Calculated properties

* hcp Co, (0001)-oriented surface, 14.1 Å slab: MEAM (force field) surface energy 2.10 J/m2 [observed: Co (β (HCP), P63/mmc): mean surface energy 2.1 J/m²]
* AlAsInSb in #156, (11-20)-oriented surface, 19.7 Å slab: r²SCAN+D3(BJ)-ATM computed energy band gap 0.86 eV
* CoSiTi in #62, (010)-oriented surface, 7.3 Å slab: PBEsol electronic density of states near the Fermi level (within about 0.2 eV) 0.943 states/eV per atom
* shcherbinaite (O5V2), (010)-oriented surface, 5.8 Å slab: r2SCAN surface energy 0.78 J/m2
* Al4CuRu in #97: WC average volume per atom 15.2 A^3/atom
* SSeZr in #156, 2D sheet, 2 layers thick: HSE06 (remark: doubtful) ionization potential 6.14 eV
* ordered Ga0.625Al0.375Se in #156, substitutional Cd on the Al site (site 2 of 3), Cd doping level: 16.7%: r²SCAN+D3(BJ) computed maximum gap around the Fermi energy 0.564 eV, computed HOMO-LUMO gap 0.000 eV
* Sb2Te3 in R-3m, sheet, 3 layers: r2SCAN computed Eg (direct) 0.321 eV
* Cd12S9Se2Te in #157: PBEsol effective mass of electrons 0.09 m₀
* P2W in #36, (010)-oriented surface, 16.8 Å slab: PBE mean nearest-neighbour distance 2.288 Å, geometric slab thickness excluding atomic radii 15.84 Å, minimum nearest-neighbour distance 2.158 Å
* Ag4Ga4S6SeTe in #1: PBE theoretical density 4.882 g cm⁻³, mean nearest-neighbour distance 2.409 Å, cell parameter a 6.792 Å, unit-cell edge length b 6.905 Å, lattice constant c 8.335 Å, mean separation ⟨d⟩ between selenium and its 4 closest neighbors 2.575 Å
* rutile GeO2, (110)-oriented surface, 12.7 Å slab: PBE electron affinity 6.55 eV
* zinc-blende ZnSe in F-43m, (110) surface, 12.0 Å film: r2SCAN surface energy 0.42 J/m2 [observed: surface energy 0.6 J/m² ((110) face, fracture energy, fracture experiments)]
* NiCu2 in I4/mmm, (001) surface, 5.3 Å film: PW91 (remark: doubtful) electronic density of states near the Fermi level (within about 0.2 eV) 0.779 states/eV per atom
* GaLiSe2 in #160, neutral vacant Ga site, simulation box of 28 atoms: PBE (remark: doubtful) highest spin moment of any atom 0.644 μB
* zinc-blende AsGa in #216, (110)-oriented surface, 12.2 Å slab: PBEsol (remark: doubtful: it includes the strain energy of another functional's geometry) surface energy 0.72 J/m2 [observed: surface energy 0.87 J/m² ((110) face, fracture energy, fracture experiments)]
* As3BIn2 in #156, (11-20)-oriented surface, 6.1 Å slab: PET-OMat-S (machine-learned potential) surface energy 0.11 J/m2
* AlGa5N6 in #157, (10-10)-oriented surface, 14.4 Å slab: PBE surface energy 1.65 J/m2
* Mo4SeS3Te4, neutral Mo vacancy (next to 3 S and 3 Te) in a sheet, 36-atom cell, from the pure elements: SevenNet-l3i5 (machine-learned potential) formation energy E_f 2.56 eV
* Al4CuNi3 in #123, substitutional Li on the Ni site (site 2 of 3), 1 of 12 replaced: PBE (remark: doubtful: it includes the strain energy of another functional's geometry) ΔE_sub 1.07 eV
* CHf2N2Ti in #164, (10-10)-oriented surface, 11.0 Å slab: MS2 electronic density of states near the Fermi level (within about 0.2 eV) 0.320 states/eV per atom
* CaSb2Zn2 in #164, (11-20)-oriented surface, 9.0 Å slab: PBE ionization potential 4.03 eV
* HoN in Fm-3m: PBEsol (remark: doubtful) electronic density of states near the Fermi level (within about 0.2 eV) 0.628 states/eV per atom, spin polarization ratio near the Fermi energy -92.44 %
* AuPdSn8 in #21, (010)-oriented surface, 11.5 Å slab: PBEsol mean nearest-neighbour distance 2.770 Å, geometric slab thickness excluding atomic radii 8.533 Å, minimum nearest-neighbour distance 2.730 Å
* PtSe4Zr in #10, 2D sheet, 4 layers thick: r2SCAN (remark: doubtful: the cells may differ in a second way, such as a distortion that only some of them made, so their differences needn't come from the stated change) electron affinity 4.95 eV
* beta-GaS in #194, 2D sheet, 1L: PET-OMat-S (machine-learned potential) (remark: doubtful: it includes the strain energy of another functional's geometry) E_form -0.65 eV per atom
* Fe3NiP2 in #31: WC (remark: doubtful: it includes the strain energy of another functional's geometry) E_form -0.54 eV per atom
* hexagonal Rb3Sb in #194, (0001)-oriented surface, 22.3 Å slab: HSE06@PBE electron affinity 1.76 eV [observed: Rb3Sb (cubic): electron affinity 1.2 eV (p-type photocathode)]
* Ta2CP in P4/mmm: PBE electronic density of states near the Fermi level (within about 0.4 eV) 0.446 states/eV per atom
* AsNb2P3Ta2 in #5, substitutional Sn on the As site, 1 of 4 replaced: PBEsol (remark: doubtful) ΔE_sub 2.84 eV
* HfO8TiZr2 in #82, neutral vacant O site (3-fold site), 24-atom supercell, referenced to the pure elements: SevenNet-l3i5 (machine-learned potential) formation energy E_f 5.93 eV
* ordered CuS0.5Te0.5 in #99, 2D sheet, 4 layers thick: PBE+D3(BJ) computed energy band gap 0.00 eV